{"formula": "wurtzite GaN", "sg": "P63mc", "case": "Ti on Ga's site, charge 0, spin 1/2, about Cs symmetry, nucleus: Ga with 4 N at 1.94 to 1.95 Å, 3.2 Å from the atom with the most spin, mean of 2 alike", "xc": "r2SCAN on HSE06 geometries", "remark": "the isotropic part lacks core polarization; in a test radical the isotropic part was over 25% off the all-electron value", "isotropic ⁶⁹Ga hyperfine coupling a [MHz]": 72.6, "axial ⁶⁹Ga hyperfine coupling b (A∥ = a + 2b) [MHz]": 2.14}